GGA-PBEsol predicts that a Zn-for-Sc substitution (ZnSc) in L12 scandium trialuminide (remark: not checked against measurements) has a change in formation energy at a hydrostatic volume change of -1.5% of -1 meV, a change in formation energy at a hydrostatic volume change of +1.5% of -1 meV, a change in formation energy at -2% biaxial strain in the (001) plane of -22 meV, a change in formation energy at +2% biaxial strain in the (001) plane of -16 meV, a change in formation energy at -1% strain under uniaxial stress along [100] of -3 meV and a change in formation energy at +1% strain under uniaxial stress along [100] of -2 meV.